Relaxed structures from a DFT study of these cases:
- an O vacancy with added 2 F near the interface of Al2O3 on In0.5Ga0.5As(110)
- an O vacancy near the interface of Al2O3 on In0.5Ga0.5As(110)

They can include metastable forms and reference structures, such as a clean host or a free molecule. Learned potentials proposed many of the starting structures, and made any amorphous part.

A periodic cell (Al60As54F2Ga30H4In24O89), relaxed in r2SCAN:
263
Lattice="11.849 0 0 0 12.4576 0 0.4713 -0.3127 30.4117" pbc="T T T"
As 1.674 4.158 0.104
As 1.626 8.271 0.157
As 7.344 8.263 0.157
As 1.649 0.026 0.281
As 7.796 4.138 0.416
Ga 3.098 6.239 0.456
Ga 9.048 1.891 0.643
Ga 8.874 6.446 0.645
Ga 8.925 10.014 0.724
Ga 2.799 2.139 0.819
Ga 2.746 10.336 0.761
As 7.711 12.277 0.788
H 8.526 12.288 2.066
In 0.226 4.172 2.309
In 0.269 8.264 2.406
In 6.047 8.262 2.44
In 6.108 4.219 2.478
As 10.435 6.239 2.525
In 0.17 12.406 2.456
As 10.487 2.076 2.6
As 4.457 2.171 2.606
As 4.426 6.218 2.556
As 4.401 10.313 2.567
As 10.447 10.288 2.62
In 5.84 -0.006 2.678
As 1.688 4.194 4.537
As 7.637 8.319 4.545
As 1.723 0.018 4.589
As 7.607 0.024 4.644
Ga 9.002 2.101 4.618
As 7.663 4.187 4.59
Ga 3.116 6.232 4.63
Ga 9.038 6.263 4.594
As 1.734 8.296 4.588
Ga 3.063 10.386 4.645
Ga 8.996 10.393 4.634
Ga 3.055 2.131 4.665
In 0.112 4.201 6.635
In 6.052 8.343 6.639
In 0.11 8.355 6.644
In 0.119 0.059 6.661
In 6.042 0.062 6.745
As 4.44 2.136 6.722
As 10.361 2.125 6.687
In 6.058 4.201 6.677
As 4.454 6.267 6.695
As 10.369 6.278 6.669
As 4.462 10.428 6.669
As 10.368 10.439 6.683
As 1.709 0.084 8.746
As 1.697 4.234 8.737
Ga 3.064 6.31 8.737
Ga 9.005 6.307 8.734
As 1.704 8.391 8.726
As 7.649 8.384 8.72
Ga 3.074 10.464 8.707
Ga 9.004 10.468 8.747
As 7.644 0.09 8.81
Ga 3.065 2.168 8.791
Ga 9.005 2.164 8.769
As 7.637 4.231 8.77
As 4.463 10.5 10.732
In 11.965 0.125 10.831
As 10.358 2.192 10.846
In 11.978 4.246 10.844
As 4.436 6.333 10.786
As 10.388 6.331 10.785
In 6.033 8.405 10.783
In 11.977 8.421 10.827
As 10.364 10.495 10.807
In 6.03 0.134 10.884
As 4.421 2.192 10.88
In 6.035 4.258 10.857
Ga 3.085 6.361 12.844
Ga 9.008 6.361 12.826
Ga 8.922 10.529 12.812
Ga 3.114 10.553 12.776
As 1.716 0.136 12.911
Ga 8.976 2.226 12.914
As 1.73 4.288 12.931
As 7.614 8.41 12.869
As 1.75 8.474 12.884
As 7.601 0.173 12.98
Ga 3.102 2.214 12.996
As 7.613 4.302 12.955
As 4.567 10.641 14.738
As 10.467 6.439 14.818
In 11.837 0.113 14.896
As 10.419 2.271 14.948
As 4.373 6.319 14.939
In 5.895 8.431 14.863
As 10.245 10.51 14.871
In 12.019 4.31 15.04
In 12.001 8.559 14.978
As 4.459 2.252 15.141
In 6.089 4.312 15.129
In 6.191 0.254 15.241
Ga 8.544 10.672 16.633
Ga 2.647 6.528 16.705
Ga 8.979 6.669 16.72
Ga 3.15 10.484 16.686
As 1.637 0 16.898
Ga 2.803 2.116 17.017
As 8.021 4.372 16.993
As 7.356 8.497 17.043
As 1.543 8.653 17.14
Ga 9.549 2.172 17.267
As 1.49 4.346 17.312
As 7.733 0.354 17.468
F 10.322 7.702 17.933
H 4.173 10.671 17.884
H 7.179 4.566 18.232
O 3.599 6.572 18.363
F 10.502 10.084 18.411
O 10.886 2.828 18.501
O 3.42 1.41 18.877
O 10.473 0.478 19.1
O 4.99 3.982 19.193
Al 11.399 4.432 19.229
O 9.954 5.323 19.161
Al 2.133 0.102 19.276
Al 3.783 5.2 19.441
Al 9.804 8.614 19.35
Al 10.996 11.395 19.452
Al 3.85 7.771 19.625
Al 7.037 8.457 19.642
O 5.146 8.961 19.588
O 8.524 7.422 19.739
O 8.311 9.73 19.68
O 0.841 11.145 19.72
Al 11.22 1.787 19.996
Al 4.023 2.593 20.017
O 6.376 11.383 20.09
O 3.231 11.204 20.246
O 1.151 1.293 20.297
O 2.758 3.989 20.256
O 5.974 2.171 20.429
O 0.734 5.641 20.431
Al 8.902 5.885 20.356
O 2.272 8.296 20.365
Al 4.884 10.546 20.365
Al 6.202 3.89 20.497
Al 1.897 10.051 20.545
O 4.497 6.421 20.572
O 11.189 8.437 20.606
O 7.275 5.257 20.71
Al 6.383 0.533 20.753
Al 8.262 11.05 20.815
O 11.137 3.505 20.852
Al 0.751 7.334 20.916
O 10.141 10.877 20.921
O 8.099 0.399 21.13
O 6.66 7.898 21.411
Al 1.633 4.504 21.53
Al 5.917 6.24 21.648
O 10.728 1.126 21.745
O 3.568 2.029 21.687
Al 1.878 1.68 21.845
O 5.333 4.358 21.962
O 9.778 5.84 21.965
Al 11.115 9.856 21.993
O 5.279 0.302 22.066
O 1.14 9.855 22.14
O 4.973 10.102 22.133
Al 9.057 1.298 22.244
Al 10.251 4.108 22.278
O 7.788 10.365 22.426
O 8.782 3.039 22.609
O 1.212 3.092 22.619
Al 6.45 9.179 22.59
O 2.587 5.365 22.741
O 0.534 7.02 22.724
O 1.439 0.384 22.994
Al 4.844 1.893 22.998
Al 11.49 0.311 23.11
Al 10.597 7.055 23.055
O 5.192 6.48 23.223
O 10.382 8.784 23.198
Al 4.768 11.527 23.255
Al 4.273 4.927 23.372
O 11.062 11.136 23.382
O 8.96 0.341 23.737
Al 1.935 9.577 23.716
O 11.162 4.296 23.764
O 2.881 8.1 23.832
O 6.47 1.885 23.895
Al 1.935 6.547 23.934
Al 7.975 11.289 23.972
Al 7.636 3.208 24.111
O 4.265 3.317 24.093
O 3.181 10.812 24.145
O 4.116 0.636 24.159
O 6.112 8.648 24.214
O 6.274 11.597 24.206
O 11.211 1.454 24.423
Al 0.5 2.889 24.36
Al 4.509 7.558 24.433
Al 2.373 0.445 24.519
O 6.984 4.674 24.639
Al 10.713 9.925 24.639
O 10.132 6.63 24.683
O 3.564 5.944 24.937
O 0.69 9.547 24.939
O 2.08 2.11 25.028
O 8.858 10.168 24.993
Al 6.031 0.595 25.271
Al 9.534 1.183 25.253
Al 11.237 5.238 25.31
O 8.847 2.823 25.363
O 0.896 6.316 25.418
Al 3.697 2.693 25.628
O 12.105 3.748 25.912
Al 6.542 8.421 25.928
O 7.731 0.383 25.978
Al 3.32 10.907 25.992
O 7.518 6.928 26.096
O 2.055 12.14 26.072
Al 9.267 6.939 26.204
O 4.811 8.076 26.163
Al 6.86 5.219 26.27
O 4.927 11.34 26.321
O 5.044 1.71 26.354
O 10.772 10.223 26.409
Al 3.774 5.52 26.663
O 2.995 3.897 26.783
O 10.184 5.544 26.802
Al 0.656 9.854 26.795
Al 8.976 10.007 26.818
O 10.089 1.325 26.915
O 2.517 9.6 26.854
O 7.131 9.724 26.959
O 5.375 5.315 27.054
Al 8.993 2.965 27.17
Al 1.181 6.738 27.163
Al 1.331 3.588 27.32
O 9.443 8.282 27.326
O 7.735 4.223 27.477
O 2.898 6.865 27.47
O 12.145 8.19 27.611
Al 3.734 8.47 27.564
Al 7.926 0.26 27.743
Al 5.752 10.644 27.717
Al 1.769 0.227 27.853
O 0.954 1.885 27.859
O 0.732 5.203 27.979
O 0.505 11.366 27.986
O 9.074 11.383 27.999
Al 4.981 1.127 28.099
O 3.413 0.475 28.238
O 6.287 -0.209 28.312
Al 11.096 1.768 28.27
O 8.031 1.914 28.288
O 10.407 3.415 28.351
Al 10.851 5.123 28.389
O 4.732 9.499 28.527
Al 10.668 8.181 28.649
Al 6.94 3.256 28.849
Al 10.727 11.405 28.795
O 5.423 2.495 29.051
O 10.508 6.532 29.379
O 10.699 0.625 29.527
O 10.588 9.744 29.511
H 4.652 5.94 29.73

A periodic cell (Al60As54F2Ga30H4In24O89), relaxed in r2SCAN:
263
Lattice="11.849 0 0 0 12.4576 0 0.4713 -0.3127 30.4117" pbc="T T T"
As 1.648 4.138 0.13
As 7.357 8.276 0.142
As 1.63 8.251 0.171
As 1.627 12.444 0.336
As 7.837 4.166 0.424
Ga 3.083 6.202 0.472
Ga 9.078 1.906 0.613
Ga 8.902 6.476 0.625
Ga 8.935 10.048 0.684
Ga 2.752 2.105 0.85
Ga 2.731 10.311 0.82
As 7.73 12.294 0.79
H 8.535 12.308 2.073
In 0.212 4.14 2.328
In 0.266 8.234 2.411
In 6.055 8.22 2.426
In 6.114 4.179 2.462
As 10.433 6.215 2.533
In 0.148 12.362 2.494
As 10.477 2.041 2.609
As 4.454 2.134 2.603
As 4.429 6.176 2.56
As 10.429 10.247 2.617
As 4.408 10.265 2.597
In 5.834 12.413 2.665
Ga 8.984 2.024 4.613
As 1.679 4.125 4.55
As 7.65 4.113 4.59
Ga 3.109 6.161 4.63
Ga 9.024 6.191 4.6
As 1.727 8.226 4.595
As 7.619 8.242 4.554
Ga 8.974 10.316 4.626
As 1.717 12.403 4.612
As 7.589 12.406 4.642
Ga 3.049 2.061 4.664
Ga 3.056 10.313 4.667
In 11.94 4.096 6.634
In 6.031 8.232 6.645
In 11.936 8.246 6.636
In 11.948 -0.051 6.668
In 6.018 -0.045 6.737
As 4.419 2.032 6.73
As 10.343 2.016 6.684
In 6.038 4.097 6.669
As 4.432 6.161 6.706
As 10.346 6.17 6.691
As 4.442 10.318 6.699
As 10.344 10.331 6.681
As 1.662 4.095 8.746
Ga 3.03 6.171 8.739
As 1.667 8.248 8.73
As 7.623 8.241 8.734
Ga 3.042 10.318 8.728
Ga 8.974 10.328 8.74
As 1.679 -0.059 8.76
As 7.615 -0.052 8.804
Ga 3.031 2.028 8.789
Ga 8.979 2.02 8.754
As 7.614 4.088 8.766
Ga 8.98 6.165 8.764
In 11.924 -0.058 10.835
As 10.32 2.017 10.835
In 5.996 4.083 10.832
In 11.932 4.079 10.844
As 4.404 6.16 10.789
In 6.009 8.224 10.796
In 11.924 8.246 10.816
As 4.43 10.311 10.759
As 10.314 10.322 10.812
In 5.988 -0.047 10.864
As 4.386 2.014 10.875
As 10.333 6.158 10.853
Ga 3.046 6.164 12.837
Ga 3.092 10.315 12.811
Ga 8.86 10.336 12.811
As 1.688 -0.102 12.908
Ga 8.919 2.019 12.882
As 1.712 4.076 12.911
As 7.548 4.098 12.95
Ga 8.944 6.156 12.913
As 7.558 8.212 12.91
As 1.694 8.251 12.873
As 7.534 -0.028 12.974
Ga 3.051 1.983 12.975
As 10.22 10.27 14.844
As 4.489 10.369 14.828
In 11.806 -0.121 14.878
As 10.403 2.038 14.861
In 11.904 8.284 14.925
In 5.915 4.076 15.032
In 12.002 4.082 15.002
As 4.28 6.14 14.965
As 10.38 6.148 14.954
In 5.904 8.192 14.964
As 4.378 1.985 15.122
In 6.133 -0.022 15.241
Ga 2.532 6.42 16.718
Ga 2.962 10.272 16.714
Ga 8.593 10.295 16.664
As 1.555 -0.139 16.931
As 7.816 3.887 16.889
Ga 2.755 1.966 17.016
Ga 8.994 6.044 16.983
Ga 9.409 1.857 17.092
As 7.474 8.084 17.094
As 1.313 8.462 17.145
As 1.429 4.181 17.307
As 7.727 -0.001 17.41
H 3.939 10.38 17.945
H 7.068 3.94 18.196
O 3.539 6.59 18.327
O 10.676 2.589 18.365
F 10.396 9.729 18.632
O 9.922 5.384 18.747
O 3.386 1.389 18.871
Al 11.223 4.207 18.938
O 4.972 4.014 19.126
O 10.412 0.242 19.171
Al 2.106 0.059 19.292
Al 3.767 5.227 19.402
O 5.152 8.996 19.54
Al 10.985 11.163 19.456
O 8.711 7.498 19.61
Al 3.858 7.8 19.578
Al 7.03 8.395 19.567
O 8.097 9.769 19.846
O 0.834 11.058 19.761
Al 11.118 1.655 19.933
Al 4.023 2.613 19.972
O 6.308 11.511 20.08
O 2.784 3.996 20.223
Al 8.983 5.909 20.178
Al 9.639 8.862 20.248
O 1.093 1.259 20.264
O 3.24 11.243 20.253
O 5.935 2.235 20.383
Al 6.217 3.957 20.404
O 0.831 5.69 20.416
O 2.331 8.335 20.397
Al 4.889 10.562 20.356
O 7.324 5.313 20.497
O 4.516 6.44 20.501
O 10.954 3.481 20.621
Al 1.952 10.063 20.625
Al 6.33 0.626 20.781
O 11.352 8.477 20.845
Al 8.101 11.159 20.849
Al 0.845 7.322 20.983
O 10.105 10.621 20.973
O 8.061 0.488 21.128
O 6.658 7.899 21.33
Al 1.693 4.583 21.493
Al 5.929 6.275 21.589
O 10.68 1.158 21.72
O 3.567 2.072 21.662
O 9.883 5.801 21.731
Al 1.866 1.744 21.773
O 5.445 4.457 21.927
F 9.167 8.179 21.976
O 5.272 0.359 22.105
O 5.009 10.134 22.117
Al 10.271 4.128 22.164
Al 11.294 9.929 22.192
Al 9.02 1.376 22.256
O 1.287 9.994 22.251
O 1.149 3.16 22.494
Al 6.494 9.181 22.546
O 7.743 10.476 22.469
O 8.763 3.111 22.586
O 2.645 5.396 22.742
O 0.542 6.977 22.738
Al 10.494 7.247 22.891
O 1.456 0.495 22.992
Al 4.833 1.938 23.009
Al 11.51 0.444 23.097
O 5.189 6.584 23.154
Al 4.803 11.553 23.276
Al 4.339 5.007 23.368
O 11.101 11.288 23.414
O 10.828 8.886 23.527
O 8.943 0.426 23.741
O 11.148 4.327 23.676
Al 2.024 9.673 23.826
O 6.467 1.95 23.889
Al 1.929 6.594 23.902
O 2.876 8.148 23.871
Al 7.978 11.371 24.017
Al 7.608 3.297 24.095
O 4.286 3.386 24.051
O 4.116 0.716 24.184
O 6.16 8.697 24.188
O 3.317 10.841 24.209
Al 0.482 3.004 24.295
O 6.274 11.662 24.254
O 11.202 1.57 24.398
Al 4.53 7.622 24.419
Al 2.376 0.596 24.524
O 10.02 6.629 24.503
O 6.898 4.733 24.652
Al 10.852 10.135 24.775
O 3.635 6.001 24.933
O 2.077 2.265 24.979
O 8.962 10.325 25.023
O 0.844 9.889 25.086
Al 9.519 1.285 25.236
Al 11.213 5.352 25.175
Al 6.005 0.661 25.306
O 8.835 2.926 25.341
O 0.89 6.418 25.386
Al 3.714 2.807 25.605
O 12.097 3.876 25.837
Al 6.557 8.511 25.915
O 7.722 0.486 25.987
Al 3.376 11.042 26.032
O 2.145 -0.146 26.095
O 7.521 7.013 26.065
Al 9.275 7.034 26.072
O 4.825 8.192 26.138
Al 6.857 5.318 26.279
O 5.032 1.821 26.367
O 4.969 11.512 26.389
O 10.829 10.37 26.554
Al 3.804 5.617 26.67
O 10.225 5.682 26.71
O 3.008 4.001 26.761
Al 8.995 10.104 26.828
O 10.101 1.414 26.885
O 7.156 9.824 26.93
Al 0.749 9.995 26.909
O 2.601 9.76 26.964
Al 8.998 3.068 27.141
O 5.397 5.444 27.11
Al 1.198 6.828 27.125
Al 1.322 3.698 27.232
O 9.478 8.36 27.227
O 2.916 6.974 27.441
O 7.763 4.338 27.471
O 12.195 8.291 27.609
Al 3.791 8.563 27.576
Al 7.932 0.37 27.749
Al 5.804 10.747 27.748
O 0.959 2.01 27.817
Al 1.813 0.381 27.855
O 0.756 5.29 27.946
O 0.58 11.513 28.03
O 9.056 11.482 28.011
Al 4.999 1.247 28.123
Al 11.101 1.876 28.239
O 3.424 0.632 28.346
O 8.058 2.025 28.274
O 10.417 3.528 28.289
Al 10.862 5.232 28.301
O 6.312 -0.097 28.359
O 4.828 9.556 28.537
Al 10.674 8.256 28.583
Al 10.742 11.486 28.729
Al 6.977 3.368 28.848
O 5.46 2.623 29.045
O 10.507 6.613 29.324
O 10.704 0.718 29.489
O 10.585 9.817 29.459
H 4.629 5.903 29.739

A periodic cell (Al60As54F2Ga30H4In24O89), relaxed in r2SCAN:
263
Lattice="11.849 0 0 0 12.4576 0 0.4713 -0.3127 30.4117" pbc="T T T"
As 1.62 4.129 0.132
As 7.341 8.282 0.145
As 1.593 8.247 0.175
As 1.605 12.445 0.309
As 7.806 4.179 0.437
Ga 3.053 6.2 0.475
Ga 9.051 1.932 0.642
Ga 8.883 6.486 0.654
Ga 8.912 10.056 0.705
Ga 2.702 10.306 0.82
As 7.705 12.307 0.78
Ga 2.723 2.101 0.867
H 8.505 12.318 2.067
In 0.18 4.135 2.341
In 0.238 8.232 2.426
In 6.024 8.215 2.43
In 6.077 4.175 2.478
In 0.123 12.361 2.486
As 10.449 2.037 2.631
As 4.42 2.122 2.612
As 4.393 6.171 2.563
As 10.405 6.212 2.555
As 10.402 10.246 2.632
As 4.368 10.257 2.61
In 5.805 12.4 2.668
Ga 8.948 2.007 4.638
As 1.644 4.11 4.558
As 7.611 4.096 4.604
Ga 3.076 6.147 4.641
Ga 8.983 6.177 4.619
As 1.694 8.212 4.607
As 7.578 8.229 4.563
Ga 8.939 10.301 4.641
As 1.68 12.386 4.613
As 7.55 12.389 4.649
Ga 3.011 2.044 4.677
Ga 3.023 10.298 4.697
In 11.896 4.073 6.645
As 4.375 2.006 6.739
As 10.305 1.988 6.705
In 5.996 4.071 6.688
As 4.393 6.138 6.714
As 10.305 6.15 6.702
In 5.991 8.214 6.666
In 11.9 8.225 6.651
As 4.396 10.295 6.741
As 10.304 10.306 6.691
In 11.911 12.377 6.68
In 5.976 12.387 6.751
As 1.626 8.215 8.744
As 7.568 -0.087 8.816
Ga 2.978 1.995 8.798
Ga 8.935 1.983 8.782
As 1.614 4.065 8.754
As 7.573 4.053 8.78
Ga 2.988 6.137 8.752
Ga 8.93 6.135 8.774
As 7.576 8.214 8.753
Ga 3.005 10.285 8.798
Ga 8.934 10.297 8.755
As 1.633 12.362 8.778
In 5.948 4.031 10.846
As 4.373 6.118 10.788
In 5.97 8.189 10.832
In 11.856 8.207 10.813
As 10.253 10.284 10.829
In 5.942 -0.084 10.886
In 11.869 -0.105 10.852
As 4.336 1.973 10.869
As 10.274 1.978 10.863
In 11.881 4.045 10.856
As 10.27 6.112 10.857
As 4.378 10.269 10.853
Ga 3.021 6.115 12.839
As 1.669 -0.133 12.903
Ga 8.871 1.964 12.918
As 1.666 4.045 12.917
Ga 8.839 6.078 12.893
As 1.641 8.178 12.854
As 7.509 8.155 12.941
Ga 3.021 10.247 12.929
Ga 8.806 10.311 12.859
As 7.461 -0.05 13
Ga 3.006 1.961 12.972
As 7.469 4.021 12.98
In 11.771 8.156 14.818
As 10.261 10.248 14.817
As 10.391 1.981 14.899
As 10.267 6.039 14.913
In 11.831 12.302 14.882
In 11.961 4.041 15.014
As 4.256 6.122 14.965
As 4.285 10.275 15.042
As 4.311 1.928 15.125
In 5.847 4.031 15.088
In 5.906 8.204 15.057
F 7.21 10.283 15.194
In 6.087 -0.091 15.32
Ga 8.532 10.318 16.56
Ga 2.494 6.318 16.687
Ga 2.627 9.916 16.788
As 7.804 3.853 16.919
Ga 2.722 1.916 17.019
Ga 8.955 6.009 16.996
As 1.511 12.196 17.047
Ga 9.405 1.868 17.143
As 0.981 8.14 17.127
As 7.529 8 17.201
As 1.406 4.127 17.323
As 7.744 0.048 17.453
H 3.462 9.456 18.192
H 7.136 3.857 18.275
O 3.538 6.648 18.254
O 10.647 2.713 18.406
F 10.622 9.919 18.461
O 9.933 5.5 18.802
O 3.425 1.464 18.893
Al 11.225 4.311 18.957
O 5.016 4.112 19.114
O 10.425 0.399 19.169
Al 2.174 0.155 19.34
Al 11.136 11.374 19.336
Al 3.85 5.37 19.4
Al 3.913 8.006 19.35
Al 7.139 8.492 19.615
O 5.321 9.11 19.566
O 8.216 9.908 19.662
O 8.862 7.67 19.897
Al 9.839 9.088 19.876
O 0.912 11.186 19.872
Al 11.134 1.79 19.955
Al 4.052 2.73 19.968
O 6.387 11.583 20.108
O 2.844 4.138 20.22
O 3.336 11.295 20.229
O 1.119 1.382 20.259
Al 9.052 6.023 20.25
O 2.382 8.395 20.347
O 5.969 2.338 20.424
Al 6.276 4.062 20.372
O 4.616 6.645 20.39
Al 4.982 10.632 20.395
O 7.394 5.417 20.514
O 0.809 5.762 20.487
Al 2.046 10.117 20.615
O 10.941 3.602 20.666
O 11.377 8.54 20.742
Al 6.384 0.717 20.769
O 10.19 10.719 20.813
Al 8.174 11.242 20.755
Al 0.912 7.424 20.947
O 8.11 0.568 21.137
O 6.801 7.994 21.392
Al 1.741 4.659 21.498
Al 5.954 6.403 21.546
O 10.723 1.236 21.733
O 3.576 2.16 21.654
Al 1.876 1.822 21.785
O 5.456 4.582 21.868
O 9.904 5.944 21.863
Al 11.306 9.959 22.039
O 5.287 0.424 22.068
O 5.051 10.197 22.148
Al 10.296 4.213 22.223
O 1.305 9.97 22.213
Al 9.063 1.448 22.267
O 7.838 10.511 22.392
O 1.171 3.242 22.508
O 8.806 3.184 22.622
Al 6.544 9.27 22.572
O 2.695 5.462 22.747
O 0.652 7.13 22.769
O 1.466 0.534 22.963
Al 4.861 1.991 22.978
Al 10.705 7.169 23.008
Al 11.519 0.449 23.093
O 5.233 6.663 23.129
O 10.487 8.9 23.214
Al 4.403 5.07 23.339
O 11.12 11.261 23.335
Al 4.818 11.631 23.263
O 9.007 0.46 23.737
O 11.189 4.409 23.728
Al 2.041 9.676 23.787
O 6.508 1.994 23.871
Al 2.035 6.64 23.943
O 2.964 8.201 23.884
O 4.336 3.442 24.025
Al 8.023 11.408 23.952
Al 7.645 3.341 24.116
O 4.144 0.76 24.154
O 6.224 8.756 24.205
O 3.273 10.922 24.17
O 6.326 11.722 24.197
Al 0.523 3.029 24.312
O 11.241 1.589 24.401
Al 4.607 7.676 24.418
Al 2.401 0.599 24.49
O 10.184 6.728 24.63
Al 10.769 10.057 24.631
O 6.929 4.778 24.661
O 3.704 6.044 24.929
O 2.123 2.278 24.95
O 0.749 9.696 24.951
O 8.916 10.299 24.973
Al 6.069 0.708 25.275
Al 9.558 1.316 25.253
Al 11.294 5.361 25.276
O 8.869 2.959 25.358
O 0.977 6.414 25.416
Al 3.75 2.836 25.57
O 12.147 3.867 25.878
Al 6.621 8.541 25.926
O 7.774 0.516 25.976
Al 3.384 11.079 26.008
O 2.105 -0.154 26.051
O 7.583 7.037 26.08
O 4.889 8.211 26.143
Al 9.335 7.056 26.165
O 5.065 1.839 26.333
Al 6.897 5.346 26.296
O 4.998 11.507 26.321
O 10.822 10.351 26.399
O 3.048 4.021 26.746
Al 3.847 5.642 26.668
O 10.259 5.675 26.776
O 2.579 9.754 26.848
Al 0.706 9.977 26.797
Al 9.034 10.133 26.805
O 10.136 1.461 26.902
O 7.193 9.854 26.949
O 5.436 5.471 27.123
Al 9.039 3.091 27.168
Al 1.24 6.851 27.16
Al 1.378 3.703 27.28
O 9.503 8.398 27.293
O 2.959 7.001 27.442
O 7.791 4.353 27.483
Al 3.799 8.603 27.527
O 12.2 8.307 27.598
Al 7.97 0.385 27.742
Al 5.814 10.773 27.713
Al 1.805 0.352 27.836
O 0.992 2.003 27.829
O 0.797 5.309 27.97
O 0.544 11.49 27.972
O 9.123 11.509 27.988
Al 5.005 1.248 28.086
O 6.333 -0.079 28.314
O 3.445 0.569 28.257
Al 11.136 1.892 28.27
O 8.079 2.038 28.28
O 10.452 3.541 28.34
Al 10.911 5.242 28.371
O 4.792 9.62 28.499
Al 10.714 8.28 28.636
Al 6.979 3.372 28.842
Al 10.768 11.513 28.801
O 5.457 2.625 29.009
O 10.542 6.635 29.367
O 10.728 0.739 29.52
O 10.608 9.842 29.498
H 4.591 5.895 29.736
